DD-PBE0 run on O at an interstitial site in amorphous InGaZnO₄ formed by cooling at 270 K/ps, at a site where it rests at charge 0 as a peroxide ion, with O bonded to Zn at 2.00 Å, In at 2.07 Å, Ga at 2.30 Å, and O bonded to Ga at 1.95 Å, In at 2.31 Å, In at 2.56 Å (remark: a learned potential made the glass; not checked against measurements, and a related check on crystals missed; one site in one model; includes a lasting rearrangement of the glass) finished: trap depth E_c − E_t (0/2-) = 1.41 eV, trap level E_t − E_v (0/2-) = 2.17 eV